Simulation summary

At the HSE06 level, the B_Si–V_N complex in beta-Si₃N₄ (charge -1, spin 1/2, on the N site with 3 Si at a mean 1.73 Å, about Cs symmetry, nucleus: N with 3 Si at 1.71 to 1.78 Å, 1.78 Å from the atom with the most spin) (remark: this charge is never the stable one) shows a p-orbital spin population in the atom's PAW sphere of 0.012 electrons. According to HSE06, V_Ge in rutile GeO₂ in P4₂/mnm (charge 0, spin 1, about Cs symmetry, nucleus: O with 3 Ge at 1.83 to 1.90 Å, 4.49 Å from the atom with the most spin, mean of 2 alike) (remark: a lower, rearranged state exists; the state is in doubt; the ground state is unsure) has a p-orbital spin population in the atom's PAW sphere of 0.006 electrons. According to HSE06, the Mg_Si–N_O complex in alpha-quartz SiO₂ in P3₂21 (charge -1, spin 1, about C1 symmetry, nucleus: O with 1 Si at 1.56 Å and 1 Mg at 1.86 Å, 2.91 Å from the atom with the most spin) has a p-orbital spin population in the atom's PAW sphere of 0.015 electrons. At the HSE06 level, the V_Hf–V_O complex in monoclinic HfO₂ (charge -1, spin 1/2, on the O site with 3 Hf at a mean 2.08 Å, about C1 symmetry, nucleus: O with 3 Hf at 2.05 to 2.15 Å, 2.59 Å from the atom with the most spin) (remark: this charge is never the stable one) shows a p-orbital spin population in the atom's PAW sphere of 0.037 electrons. At the HSE06 level, the Si_Ga–V_Ga complex in InGaZnO₄ (indium gallium zinc oxide) in P2/m (Ga and Zn ordered in rows, charge -1, spin 1/2, about C1 symmetry, nucleus: O with 3 In at 2.09 to 2.11 Å, 3.17 Å from the atom with the most spin) (remark: this charge is never the stable one) shows a p-orbital spin population in the atom's PAW sphere of 0.021 electrons. According to HSE06, V_Al in alpha-Al₂O₃ (charge +3, spin 2, about C1 symmetry, nucleus: O with 1 O at 1.49 Å and 2 Al at 2.08 to 2.15 Å, 2.67 Å from the atom with the most spin) (remark: a lower, rearranged state exists; the state is in doubt; the ground state is unsure) has a p-orbital spin population in the atom's PAW sphere of 0.068 electrons. At the HSE06 level, C on O's site in wurtzite ZnO in P63mc (charge -1, spin 1/2, about C1 symmetry, nucleus: O with 4 Zn at 1.96 to 2.04 Å, 3.19 Å from the atom with the most spin) shows a p-orbital spin population in the atom's PAW sphere of 0.029 electrons. At the HSE06 level, As on O's site in beta-Ga2O3 in C2/m (charge +2, spin 1/2, on the O site with 3 Ga at a mean 1.91 Å, about C1 symmetry, nucleus: O with 3 Ga at 1.84 to 1.98 Å, 2.96 Å from the atom with the most spin) (remark: this charge is never the stable one) shows a p-orbital spin population in the atom's PAW sphere of 0.049 electrons. At the HSE06 level, the V_O–V_O complex in hexagonal La₂O₃ in P3̄m1 (charge -3, spin 3/2, on the O site with 4 La at a mean 2.39 Å and the O site with 4 La at a mean 2.39 Å, about C2h symmetry, nucleus: O with 4 La at 2.31 to 2.42 Å, 2.4 Å from the atom with the most spin, mean of 4 alike) (remark: the ground state is unsure) shows a p-orbital spin population in the atom's PAW sphere of 0.022 electrons.